Calculated properties

Formula  Space group  Case  Functional  Remark  Result
Ru₂Al₃  #139  Ru-site Ge (GeRu), element-rich limits at μ_i = μ_i(pure element) or where a vacancy formation energy reaches zero, other compounds neglected  PBEsol on r2SCAN geometries  not checked against measurements  solution energy of Ge under Ru-rich conditions, relative to bulk Ge 2.09 eV; solution energy of Ge under Al-rich conditions, relative to bulk Ge 0.41 eV
the gas-phase protolysis Ni(CH2CHCH2)Cp + CH3CH2OH → Ni(CH3CH2O)Cp + CH3CHCH2  -  -  ωB97M-V//ωB97X-D3(BJ)  this method missed its lab check on activation energies  activation enthalpy at 298 K relative to the separated reactants on the triplet surface 56.6 kJ/mol
bulk HfF4  C2/c  etch reaction HfF4(s) + 2 NH3(g) → HfF2(NH2)2(g) + 2 HF(g)  r2SCAN+rVV10  -  net reaction energy per atom removed 5.14 eV
the reaction Si2H6* → SiH3SiH2* + H* on Si-terminated NiSi2(111) precovered with 1.7 PF3 per nm²  -  1.15 nm² cell  optB88-vdW//rev-vdW-DF2  not checked against measurements; an adsorbed state may be short-lived  reaction energy relative to isolated adsorbed species, without coadsorbate interactions -0.83 eV
O vacancy with added 2 F near the interface of SiO2 on the polar faces of 4H-SiC  -  depth 2.6 Å from interface 1 into amorphous SiO₂, 4H-SiC Si face (0001)  DFT-r2SCAN  one site in one model; not checked against measurements  binding energy (positive if bound) relative to 2 separate atoms of interstitial F 3.2 Å into the amorphous SiO2 (Fermi level at the VBM of 4H-SiC) 7.92 eV; binding energy (positive if bound) relative to 2 separate atoms of interstitial F 3.2 Å into the amorphous SiO2 (Fermi level at mid-gap of 4H-SiC) 5.80 eV; binding energy (positive if bound) relative to 2 separate atoms of interstitial F 3.2 Å into the amorphous SiO2 (Fermi level at the CBM of 4H-SiC) 3.20 eV
C  #227  substitutional Hf dopant (HfC), charge +1, spin 1/2, about Cs symmetry, nucleus: C with 4 C at 1.51 to 1.60 Å and 1 Hf at 2.27 Å, 1.53 Å from the atom with the most spin, mean of 2 alike  DFT-HSE06  -  isotropic HFCC for ¹³C -8.13 MHz; b(¹³C) (where A∥ = a + 2b) 1.77 MHz; spin-up minus spin-down electron count in the atom's Voronoi cell 0.001 electrons; site-projected net spin of s character (PAW sphere) -0.001 electrons; p-projected spin magnetization within the atom's PAW sphere -0.002 electrons
bare Pt(111)  -  ordered monolayer of the carboxylic acid C13H26O2 (R-COOH → RCOO* + ½ H2, R = dodecyl), 3.75 molecules per nm², 1 per cell  optB88-vdW on rev-vdW-DF2 geometries  this kind of calculation missed its lab check; such changes were mostly too negative; noisy by about 0.05 eV  work function change upon coating -1.81 eV
Fe-doped rocksalt AlN with 8.33% of the cation sites substituted  -  σ = 0, single SQS configuration, Al₄₄Fe₄N₄₈  HSE06 on r2SCAN+rVV10 geometries  not checked against measurements; an electronic state is unsure  ΔE_VBM with respect to the wurtzite phase (aligned at anion sites) 0.53 eV; conduction-band offset relative to the wurtzite phase, aligned at the anions -0.63 eV
amorphous In-Ga-Zn-O (In:Ga:Zn = 5:1:6)  -  O atom (bonded to 2 In and 2 Zn; 3.61 Å from the defect) at an O vacancy holding one H (charge +1; as H on metal; the missing O was bonded to 2 In and 2 Zn; nearest metals Zn at 1.7 Å, In at 2.0 Å, In at 2.6 Å, Zn at 2.8 Å and Zn at 3.0 Å)  DFT-r2SCAN  not checked against measurements; a learned potential made the glass; without the cell's charged background, about 0.2 eV higher per unit of positive charge; with the core hole its sign may differ  initial-state O 1s core-level shift (CLS) from the mean O binding energy in the defect-free film 0.00 eV; initial-state contribution to the O 1s binding energy shift, referenced to the same atom with no defect present 0.18 eV
pre-reaction complex of the gas-phase protolysis GaF₃ + H₂O₂ → Ga(OOH)F₂ + HF  -  singlet spin state  ωB97X-D3(BJ)  -  H-F bond distance (bond that forms during the reaction) 1.81 Å; bond order (Mayer) of the H–F bond formed on going from reactants to products 0.07
α-cristobalite SiO₂(101) surface with 4.9 single silanol groups per nm²  -  band of the Si-O stretch of O bonded to Mo and Si (mixed with the Mo-O stretch of O bonded to Mo and Si; one mode per cell) at the reacting site after the step O-MoCl4* + H2O → O-MoCl3(OH)* + HCl (earlier: MoCl5 binds at O-H and loses Cl as HCl), 1.6 nm² per periodic cell  r2SCAN+rVV10  such values missed their lab check in r2SCAN+rVV10; the product may have lower forms  harmonic frequency 977 cm^-1; ω_harm (D in place of H) 981 cm^-1
4H-SiC  #186  vacancy–H complex (v_C–Hᵢ), C k-site, spin moment 1 μB at q = +2, 0 μB at q = +1, not the ground-state structure at q = +2 but a metastable one  DD-r2SCAN + one-dimensional multiphonon theory with HSE06 coupling  one charge is never the lowest (negative U); such values missed their lab check badly, and real capture can be far faster  hole capture cross-section σ_p at 300 K via direct multiphonon emission, defect charge q = +1 before capture 3.5e-17 cm²